Simulation summary

formula; system; theory; remark; result
atomic O adsorbed on fluorinated α-Al2O3(1-102), with 8.2 terminal F and 8.2 bridging F per nm²; 0.82/nm² coverage; HSE06-D3//r2SCAN+rVV10; "not checked against measurements; the gap nearly closes, so it's sensitive to the cell and method; the surface is metastable, as it has a lower form; a bond of the surface opens"; "adsorption energy (negative if bound) 0.01 eV; adsorption energy (against half a free O2 molecule) 2.72 eV"
acetylacetone (enol) adsorbed on hydroxylated monoclinic HfO2(001), with 7.6 bridging OH per nm²; coverage 0.95 per nm², intact; rev-vdW-DF2//r2SCAN+rVV10; "not checked against measurements; at best metastable, as a reacted form is lower in r2SCAN+rVV10"; adsorption energy (negative if bound) -0.98 eV
BHBr2 adsorbate on Mo(111); -; RPBE//rev-vdW-DF2; the same calculation in rev-vdW-DF2 missed its lab check; "adsorption energy (negative if bound) -1.97 eV; formation energy (against HBr(g), BH3(g) and H2(g)) -3.39 eV"
NH3 adsorbed on dried amorphous SiO2, with strained, exposed Si and 1.4 free OH per nm²; coverage 0.69 per nm², intact; rev-vdW-DF2//r2SCAN+rVV10; "the same calculation in r2SCAN+rVV10 missed its lab check; one small patch, and a learned potential made the glass; the surface is metastable, as it has a lower form"; adsorption energy (negative if bound) -1.47 eV
HNMe2 adsorbed on fluorinated bixbyite In2O3(111), with 3.4 bridging F per nm²; molecular adsorption, coverage 0.56 nm⁻²; r2SCAN+rVV10; not checked against measurements; adsorption energy (negative if bound) -1.60 eV
ZnEt2 adsorbed on Si0.5Ge0.5(100)-(2×1), with one Cl on each dimer atom; molecular adsorption, coverage 0.82 nm⁻²; RPBE-D3//r2SCAN+rVV10; "not checked against measurements; one random arrangement of the alloy; at best metastable, as a reacted form is lower in r2SCAN+rVV10"; adsorption energy (negative if bound) -0.35 eV
PH3 adsorbed on bare TiN(111), ending in Ti; coverage 1.08 per nm², intact; rev-vdW-DF2; "the same calculation in r2SCAN+rVV10 missed its lab check; at best metastable, as a reacted form is lower in r2SCAN+rVV10"; adsorption energy (negative if bound) -1.45 eV
TiI4 on the bare copper (111) surface; molecular adsorption, coverage 1.14 nm⁻²; rev-vdW-DF2; the same calculation in r2SCAN+rVV10 missed its lab check; adsorption energy (negative if bound) -2.38 eV
GeH4 adsorbed on a free monolayer of MoS2; coverage 0.72 per nm², intact; rev-vdW-DF2//r2SCAN+rVV10; not checked against measurements; adsorption energy (negative if bound) -0.19 eV
CH3C(CH2)CH3/RuAl(100) (Al-terminated); -; optB88-vdW//rev-vdW-DF2; the same calculation in rev-vdW-DF2 missed its lab check; "adsorption energy (negative if bound) -0.92 eV; formation energy (against CH4(g) and H2(g)) 2.34 eV"
SiMe3Cl adsorbed on hydroxylated anatase TiO2(001), with 4.7 terminal OH per nm²; molecular adsorption, coverage 0.78 nm⁻²; rev-vdW-DF2//r2SCAN+rVV10; "not checked against measurements; the real surface's reconstruction is left out"; adsorption energy (negative if bound) -0.53 eV
RuCp2 adsorbed on Si(100)-(2×1), with one NH2 and one H on each dimer, and every NH2 on the same side of the row; coverage 0.85 per nm², intact; rev-vdW-DF2//r2SCAN+rVV10; not checked against measurements; adsorption energy (negative if bound) -0.59 eV
iPrOH adsorbed on bare Ge(100), with buckled dimers (p(2×2)); coverage 0.78 per nm², intact; ωB97M-V//r2SCAN+rVV10; the same calculation in r2SCAN+rVV10 missed its lab check; adsorption energy (negative if bound) -1.16 eV
Ru(EtCp)2 adsorbed on diamond(100)-(2×1), with one H on each dimer atom; coverage 0.99 per nm², intact; r2SCAN+rVV10; not checked against measurements; adsorption energy (negative if bound) -0.79 eV
CH3CCH adsorbate on Ru(10-15); -; r2SCAN+rVV10//rev-vdW-DF2; the same calculation in rev-vdW-DF2 missed its lab check; "adsorption energy (negative if bound) -3.56 eV; formation energy (against CH4(g) and H2(g)) 1.75 eV"
Ni(iPr-amd)2 adsorbed on Al/Ni-terminated NiAl(110) precovered with 2.4 CH3 per nm²; 1.64 nm² cell, iPr-amd: N,N'-diisopropylacetamidinate; rev-vdW-DF2; this method missed its lab check on clean surfaces; adsorption energy (negative if bound) -1.47 eV